At the r2SCAN level, tetragonal NaTiO₃ in P4mm (remark: doubtful: it includes the strain energy of another functional's geometry) shows a formation energy of -2.4 eV/atom. When AuCd (phase not stated) is measured, the formation enthalpy is -9.28 kcal/mol (298.15 K). According to PET-OMAD-S (machine-learned potential), hexagonal AuCd in P6₃/mmc has a formation energy of -0.1 eV/atom. In experiments on AgSbS2 (phase not stated), the formation enthalpy is -103 kJ/mol, or -0.267 eV/atom (298 K, EMF). According to PBE, rhombohedral AgSbS₂ in R3̄m has a formation energy of -0.1 eV/atom. At the r2SCAN level, monoclinic GeSi₇C₈ in Pm shows a formation energy of -0.3 eV/atom. According to PBEsol, CoAg4 in P-1 has a formation energy of 0.3 eV/atom. According to rVV10, trigonal GeBiSb₃Se₇ in P3m1 has a formation energy of -0.3 eV/atom. According to PBEsol, CdPbSe2 in R-3m has a formation energy of -0.5 eV/atom. According to revTPSS, SrMg2Al2 in Cm (remark: doubtful: it includes the strain energy of another functional's geometry) has a formation energy of -0.1 eV/atom.